At the r2SCAN+rVV10 level, Cs2CaNb6Cl18 [R-3] shows a formation energy from the elements of -1.9 eV per atom.

At the r2SCAN level, La₂MgPd₄As₃ [P-4m2] shows a formation energy from the elements of -1.0 eV per atom.

According to r2SCAN+rVV10, Tl₄HfS₄ [P-1] has a formation energy from the elements of -0.9 eV per atom.

At the r2SCAN level, BaHg₂F₆ [P-31m] shows a formation energy from the elements of -2.4 eV per atom.

At the r2SCAN level, SrAg₅Al₇ [Imm2] shows a formation energy from the elements of -0.1 eV per atom.

According to r2SCAN, DyAgPb [P6₃mc] has a formation energy from the elements of -0.5 eV per atom.

At the r2SCAN level, LaAgW₂O₈ [P-1] shows a formation energy from the elements of -2.4 eV per atom.

At the r2SCAN level, YIn₂ [P6/mmm] shows a formation energy from the elements of -0.5 eV per atom.

At the r2SCAN+rVV10 level, C₄₂H₂₂N₈O₂ [C2] shows a formation energy from the elements of 0.1 eV per atom.

At the r2SCAN level, ZrIr₂Pt [P4/mmm] shows a formation energy from the elements of -0.9 eV per atom.

According to r2SCAN, Co₂CuGe [I4/mmm] has a formation energy from the elements of 0.1 eV per atom.

According to r2SCAN, CaIr₂GeSi [I4mm] has a formation energy from the elements of -0.9 eV per atom.